With DD-PBE0 on HSE06 geometries, we obtain for a substitutional Au impurity in diamond cubic silicon (charge 0, spin 1/2, about C1 symmetry, nucleus: Si with 4 Si at 2.35 to 2.36 Å, 7.79 Å from the atom with the most spin) (remark: not the lowest state that a search found; the ground state is unsure) a net spin within the atom's Voronoi cell of 0.030 electrons. Calculations on interstitial N in 4H-SiC (P63mc) (4H polytype, charge 0, spin 1/2, about Cs symmetry, nucleus: Si with 4 C at 1.79 to 1.88 Å, 1.79 Å from the atom with the most spin, mean of 2 alike) with r2SCAN on HSE06 geometries yield a net spin within the atom's Voronoi cell of 0.005 electrons. Calculations on interstitial Ta in monoclinic HfO2 (P21/c) (charge -2, spin 1/2, about C1 symmetry, nucleus: Hf with 7 O at 2.11 to 2.27 Å, 3.23 Å from the atom with the most spin) with PBEsol on HSE06 geometries (remark: this charge is never the stable one) yield a net spin within the atom's Voronoi cell of 0.080 electrons. With r2SCAN on HSE06 geometries, we obtain for a Ge-on-Si substitution neighboring a B-on-Si substitution in alpha-quartz silica (P3_221) (charge 0, spin 1/2, about C1 symmetry, nucleus: Si with 4 O at 1.61 to 1.62 Å, 3.33 Å from the atom with the most spin) a net spin within the atom's Voronoi cell of 0.000 electrons.